Calculated properties

trigonal Be$_3$MgS$_3$Se [P3m1, #156] by SevenNet-0+D3(BJ) (machine-learned potential) -> bulk elastic modulus 74 GPa